First-principles data

* Cr-Ru-Sn compound CrRu2Sn in R-3m: optB88-vdW largest on-site spin moment 2.476 μ_B
* thortveitite-type scandium pyrogermanate in C2/m, Re-on-Ge substitution (Re_Ge), sublattice concentration 1/6: DFT-HSE06 (remark: doubtful: two programs disagree under PBEsol) largest on-site spin moment 0.526 μ_B